At the HSE06, on the structure from r2SCAN+U, of the electrons alone, at long wavelengths level, TlFeMo2O8 in P-3 shows a refractive index of 1.912 and a birefringence of 0.090.